Computed values

AgBiO2 [R-3m], +1.5% biaxial strain in the (0001) plane | PBE+D3(BJ) | wavenumber of the lowest-lying optical phonon at the Brillouin zone centre (negative if imaginary) 35.30 cm⁻¹ | direction-averaged optical dielectric constant 6.444 | static refractive index n(0) averaged over directions 2.538 | birefringence (n$_{e}$ − n$_{o}$) -0.292
GeGa$_{2}$Te$_{4}$ [R$\bar{3}$m] | rVV10 | wavenumber of the lowest-lying optical phonon at the Brillouin zone centre (negative if imaginary) -54.82 cm⁻¹